First-principles data

Compound  Space group  System  measured  Functional  Result
monoclinic Cd2 Hg8 S5 Se1 Te4  Cm  -  -  DFT (PBEsol)  D_calc 8.269 g cm⁻³; mean nearest-neighbour (NN) spacing 2.558 Å; lattice constant a 36.88 Å; b lattice parameter 4.101 Å; cell parameter along the c axis 6.896 Å; β (conventional cell) 96.67 °
monoclinic Cu2 Ga4 In1  C2/m  -  -  SOGGA  density of states within about 0.2 eV of the Fermi energy 0.354 states/eV per atom
cubic Hf1 O2  Fm-3m  lattice parameters set to AmO2 values  unstrained Hf1 O2 (phase not stated): smallest direct gap = 5.9 eV  HSE12  calculated minimum direct band gap 5.327 eV
orthorhombic Hf1 Pt4 Sb4 Ti2  Ama2  -  -  MS2  calculated energy gap 0.89 eV